Within r²SCAN, an O atom (bonded to 3 In and 1 Zn; 3.77 Å from the defect) at interstitial H (charge -1; as H on metal; nearest metals In at 1.9 Å, In at 2.1 Å, In at 2.8 Å, In at 2.8 Å and Zn at 2.9 Å) in amorphous InGaZnO4 of low density (4.75 g/cm³) (remark: not checked against measurements; a learned potential made the glass; the structure isn't a minimum in HSE06; usually not the lowest form at this charge; without the cell's charged background, about 0.2 eV higher per unit of positive charge; with the core hole its sign may differ) is found to have an initial-state O 1s core-level shift (CLS) from the mean O binding energy in the defect-free film of 0.32 eV and a defect-induced initial-state shift in the O 1s binding energy of the same atom of -0.28 eV.